{"compound": "NbSi₂", "space_group": "P3₁12, trigonal", "system": "W substitutional on Nb, 1 out of 9", "method": "LDA", "DOS within ~0.4 eV of EF [states/eV per atom]": 0.322}
{"compound": "V₂W₆CN₇", "space_group": "P3m1, trigonal", "system": "S substitutional on N (site 3 of 7), doped with 4.76% sulfur", "method": "HSE06", "DOS within ~0.4 eV of EF [states/eV per atom]": 0.324}
{"compound": "MgCuSb", "space_group": "Pnma, orthorhombic", "method": "r2SCAN", "DOS within ~0.4 eV of EF [states/eV per atom]": 0.108}
{"compound": "BaRhAl6", "space_group": "P4/mmm", "system": "neutral Ba vacancy, 32-atom cell", "method": "LDA", "DOS within ~0.4 eV of EF [states/eV per atom]": 0.427}
{"compound": "Pd₄Si", "space_group": "Fdd2, orthorhombic", "system": "Ga substitutional on Si, 1 out of 6", "method": "TM", "DOS within ~0.4 eV of EF [states/eV per atom]": 0.523}
{"compound": "Y5AuSe4", "space_group": "I4/m", "system": "Zr substituting for Y (next to 2 Au and 4 Se), 1 in 20", "method": "HSE06", "DOS within ~0.4 eV of EF [states/eV per atom]": 0.315}
{"compound": "Mo₄MnB₂Si", "space_group": "Fmmm, orthorhombic", "system": "neutral Mn vacancy, periodic cell with 32 atoms", "method": "PBEsol", "remark": "not the ground state", "DOS within ~0.4 eV of EF [states/eV per atom]": 0.617, "spin polarization P close to the Fermi level [%]": 13.55, "total spin magnetic moment of the cell [μ_B]": 6.233, "largest on-site spin moment [μ_B]": 1.942}
{"compound": "LaPd₄Se₂", "space_group": "P4₂/mnm, tetragonal", "method": "optB88-vdW", "DOS within ~0.4 eV of EF [states/eV per atom]": 0.524}
{"compound": "Mg₃Y₃IrPt₂", "space_group": "P31m, trigonal", "system": "neutral Mg antisite on the Y site, periodic cell with 27 atoms", "method": "r2SCAN", "DOS within ~0.4 eV of EF [states/eV per atom]": 0.574}
{"compound": "La₂Ir₃ZnGe₄", "space_group": "C222, orthorhombic", "system": "neutral Ir vacancy (5-fold site), periodic cell with 30 atoms", "method": "HSE06", "DOS within ~0.4 eV of EF [states/eV per atom]": 0.402}
{"compound": "CoNiSi4", "space_group": "Pmmn", "system": "Ru substituting for Co, 1 in 4", "method": "PBEsol", "DOS within ~0.4 eV of EF [states/eV per atom]": 0.240}
{"compound": "Mg₂CeSi₂", "space_group": "P4/mmm, tetragonal", "system": "Sr substitutional on Ce, doped with 25% strontium", "method": "PBEsol", "remark": "doubtful: the average over energy may be far from the value at the Fermi level itself, and can even change the other way", "DOS within ~0.4 eV of EF [states/eV per atom]": 1.333}
{"compound": "BaNi₄Ga₆", "space_group": "P6̄m2, hexagonal", "system": "neutral Ga vacancy (12-fold site), periodic cell with 33 atoms", "method": "r²SCAN+rVV10", "DOS within ~0.4 eV of EF [states/eV per atom]": 0.452}
{"compound": "NbSn2S6", "space_group": "R-3", "system": "neutral Sn-on-Nb antisite, 36-atom cell", "method": "rVV10", "DOS within ~0.4 eV of EF [states/eV per atom]": 0.283}
{"compound": "TiCu2", "space_group": "Cmcm", "system": "(010) surface, 4.5 Å film", "method": "SCAN+rVV10", "DOS within ~0.4 eV of EF [states/eV per atom]": 0.674}
{"compound": "Ba₂LaZrO₆", "space_group": "C2/m, monoclinic", "method": "HSE06", "DOS within ~0.4 eV of EF [states/eV per atom]": 0.800}
{"compound": "Ti₂Ru₃RhAl₂", "space_group": "Pmm2, orthorhombic", "system": "Fe substitutional on Ru (next to 2 Al, 2 Rh, 4 Ru and 6 Ti), 1 out of 12", "method": "r2SCAN", "DOS within ~0.4 eV of EF [states/eV per atom]": 0.346}
{"compound": "CaLa₂Zn", "space_group": "P4/mmm, tetragonal", "system": "neutral N in an interstitial position, periodic cell with 32 atoms", "method": "HSE03", "DOS within ~0.4 eV of EF [states/eV per atom]": 0.837}
{"compound": "L12 TiAl₃", "system": "Pd substitutional on Ti, 1 out of 8", "method": "HSE06", "DOS within ~0.4 eV of EF [states/eV per atom]": 0.357}
{"compound": "Sr₂NiGe", "space_group": "R3m, rhombohedral", "method": "PBEsol", "DOS within ~0.4 eV of EF [states/eV per atom]": 0.847}
{"compound": "Sc2VInN", "space_group": "P4/mmm", "system": "neutral In vacancy, 30-atom cell", "method": "HSE06", "DOS within ~0.4 eV of EF [states/eV per atom]": 0.342, "spin polarization P close to the Fermi level [%]": 10.42, "total spin magnetic moment of the cell [μ_B]": 15.37, "largest on-site spin moment [μ_B]": 2.071}
{"compound": "V₄TiNbGa₄", "space_group": "P4/m, tetragonal", "method": "PBEsol", "DOS within ~0.4 eV of EF [states/eV per atom]": 0.719, "frequency of the highest optical mode at Γ in the computed cell [cm^-1]": 349.4, "excess enthalpy over a mechanical mixture of P4/mbm V₂NbGa₂ and P4/mbm V₂TiGa₂ [meV/atom]": -2.589}
{"compound": "Ba2As", "space_group": "Pnma", "system": "Si substituting for As, 1 in 8", "method": "r2SCAN", "DOS within ~0.4 eV of EF [states/eV per atom]": 0.691}
{"compound": "Bi₄As₃", "space_group": "R3̄m, rhombohedral", "system": "neutral Bi vacancy (6-fold site), periodic cell with 28 atoms", "method": "HISS", "DOS within ~0.4 eV of EF [states/eV per atom]": 0.433}
{"compound": "BaMgAgGe₂", "space_group": "I4̄m2, tetragonal", "system": "Zn substitutional on Ge, 1 out of 18", "method": "HSE06", "DOS within ~0.4 eV of EF [states/eV per atom]": 0.235}
{"compound": "ordered MoAs₁.₅P₀.₅", "space_group": "P1, triclinic", "method": "r2SCAN", "DOS within ~0.4 eV of EF [states/eV per atom]": 0.209, "excess enthalpy over a mechanical mixture of Cmc21 MoP₂ and Cmc21 MoAs₂ [meV/atom]": 19.83}
{"compound": "Ti2Ni3", "space_group": "Cmcm", "system": "Pt substituting for Ni (next to 7 Ni and 5 Ti), 16.7% Pt", "method": "HSE06", "DOS within ~0.4 eV of EF [states/eV per atom]": 0.451}
{"compound": "Ti₃Ni₂Si₃", "space_group": "Cmcm, orthorhombic", "system": "neutral Ti vacancy (15-fold site), periodic cell with 48 atoms", "method": "PBEsol", "DOS within ~0.4 eV of EF [states/eV per atom]": 0.668}
{"compound": "La₂Pt₄AlSi₃", "space_group": "C222, orthorhombic", "system": "neutral Pt vacancy (site 3 of 3), periodic cell with 30 atoms", "method": "GAM", "DOS within ~0.4 eV of EF [states/eV per atom]": 0.621}
{"compound": "CoAg₃Cu₄", "space_group": "R3m, rhombohedral", "method": "r2SCAN", "DOS within ~0.4 eV of EF [states/eV per atom]": 0.388, "spin polarization P close to the Fermi level [%]": -30.08, "largest on-site spin moment [μ_B]": 2.051}
{"compound": "Ra₂HgAs₂", "space_group": "P4/mbm, tetragonal", "system": "Bi substitutional on As, 1 out of 12", "method": "PBEsol", "DOS within ~0.4 eV of EF [states/eV per atom]": 0.396}
{"compound": "MnFe₂Ge₃", "space_group": "Cmmm, orthorhombic", "method": "PBEsol", "DOS within ~0.4 eV of EF [states/eV per atom]": 0.653, "spin polarization P close to the Fermi level [%]": -44.27, "largest on-site spin moment [μ_B]": 1.796}